At the r²SCAN+rVV10 level, the cobalt copper gallium antimonide CoCu2GaSb2 [I212121] shows a total magnetic moment per atom of 0.00 μB per atom.
At the r²SCAN+rVV10 level, SrZn11 intermetallic [I41/amd] shows a total magnetic moment per atom of 0.00 μB per atom.
At the DFT-r2SCAN level, CaYNiGa2Si [I-4m2] shows a total magnetic moment per atom of 0.00 μB per atom.
According to DFT-r2SCAN, TlGaO2 [R32] has a total magnetic moment per atom of 0.00 μB per atom.
At the DFT-r2SCAN level, the potassium chromium sulfide KCr21S36 [P-3m1] (remark: the magnetic order is undecided) shows a total magnetic moment per atom of 0.95 μB per atom.
At the r²SCAN+rVV10 level, the zinc gallium tin arsenide ZnGa2SnAs4 [I-4] shows a total magnetic moment per atom of 0.00 μB per atom.
At the DFT-r2SCAN level, NiZrSiTe [P4/nmm] shows a total magnetic moment per atom of 0.00 μB per atom.
According to HSEsol, the lithium nickel antimonide LiNi2Sb [Fm-3m] has a total magnetic moment per atom of 0.00 μB per atom.
At the r²SCAN+rVV10 level, Se2S [C2] shows a total magnetic moment per atom of 0.00 μB per atom.
At the DFT-HSE06 level, V2O5 [C2/m] shows a total magnetic moment per atom of 0.00 μB per atom.
At the DFT-r2SCAN level, the magnesium gold tin oxide MgAu2SnO4 [C2/c] shows a total magnetic moment per atom of 0.00 μB per atom.
At the DFT-PBEsol level, NaSr3O3F [I-43m] shows a total magnetic moment per atom of 0.00 μB per atom.
According to DFT-HSE06, InMg4AsTe4 [Cmc21] has a total magnetic moment per atom of 0.00 μB per atom.
At the DFT-r2SCAN level, VNiRh intermetallic [Imm2] shows a total magnetic moment per atom of 0.00 μB per atom.
According to r²SCAN+rVV10, the scandium iron silicide Sc2FeSi [F-43m] has a total magnetic moment per atom of 0.00 μB per atom.
At the DFT-r2SCAN level, Ba8Zr3Ta4O24 [I4/mmm] shows a total magnetic moment per atom of 0.00 μB per atom.
According to DFT-r2SCAN, the lanthanum platinum boride La2Pt5B2 [P4/mmm] has a total magnetic moment per atom of 0.00 μB per atom.
At the r²SCAN+rVV10 level, ScSiTe [P4/nmm] shows a total magnetic moment per atom of 0.00 μB per atom.
According to DFT-r2SCAN, the copper telluride Cu3Te [Pmmn] has a total magnetic moment per atom of 0.00 μB per atom.
According to DFT-r2SCAN, Li6Ag3Ta15O44 [R-3] has a total magnetic moment per atom of 0.00 μB per atom.
According to r²SCAN+rVV10, InSbSe3 [P21/m] has a total magnetic moment per atom of 0.00 μB per atom.
According to DFT-r2SCAN, the strontium beryllium oxide SrBe4O5 [Pnna] has a total magnetic moment per atom of 0.00 μB per atom.
According to DFT-r2SCAN, HfZn4Y2O4S5 [P-4m2] has a total magnetic moment per atom of 0.00 μB per atom.
According to r²SCAN+rVV10, the silver bismuth arsenide Ag4Bi7As8 [P21/m] has a total magnetic moment per atom of 0.00 μB per atom.